DFT results

compound & space group & functional & atomic volume [Å³/atom] \\
\hline
Ba-Ag-Al compound Ba2Ag2Al3 & C2/m, No. 12 & r2SCAN & 28.9 \\
C30H24F8N4O8 & P-1 & r²SCAN+rVV10 & 9.4 \\
AgBiNpS4 (silver bismuth neptunium sulfide) & Imma, No. 74 & r²SCAN+rVV10 & 25.7 \\
Ca-Ag-Zn compound CaAgZn3 & I4mm, No. 107 & r2SCAN & 19.4 \\
BaO9Si3Sr2 & P-1, No. 2 & r2SCAN & 14.5 \\
InGaSn5 & P4/mmm & r2SCAN & 26.8 \\
KBiBeF6 (potassium bismuth beryllium fluoride) & P21/m, No. 11 & r2SCAN & 13.9 \\
Mg-Fe-Pt compound MgFePt6 & P4/mmm, No. 123 & r2SCAN & 14.9 \\
ScMn3B2 (scandium manganese boride) & P6/mmm, No. 191 & r2SCAN & 11.4 \\
Zr2NbC3 (zirconium niobium carbide) & Pnma, No. 62 & r2SCAN & 12.4 \\
ZrMnCuSi2 (zirconium manganese copper silicide) & I-4m2, No. 119 & r2SCAN & 14.6 \\
Y-Mg-Zn compound YMg2Zn9 & R-3m, No. 166 & r2SCAN & 16.3 \\
Zr-Ti-Ir compound Zr3Ti2Ir3 & P63/mcm, No. 193 & r2SCAN & 17.8 \\
La-Ni-In-Al compound La2Ni4InAl & P-3m1, No. 164 & r2SCAN & 19.3 \\
Cs4Ag3F10 (cesium silver fluoride) & I4/mmm, No. 139 & r2SCAN & 18.7 \\
Pb2FePaO8 (lead iron protactinium oxide) & Cmmm, No. 65 & r2SCAN & 13.6 \\